| Formula | Symmetry | Functional | Remark | Mixing energy relative to TiNbSi4 and TiZrSi4 in the Amm2 structure [meV atom⁻¹] |
|---|---|---|---|---|
| monoclinic Ti2ZrNbSi8 | Cm | PBE | doubtful: it includes the strain energy of another functional's geometry | 3.362 |